Calculated properties

Formula  Space group  System  Method  Remark  Distance between the Mo-Mo neighbours that the load stretches most (at 18% mean linear strain) [Å]  Distance between the Mo-Mo neighbours that the load stretches most (at 20% mean linear strain) [Å]
Mo  Im-3m  in hydrostatic tension  r2SCAN meta-GGA  past the first instability in r2SCAN  3.220  3.275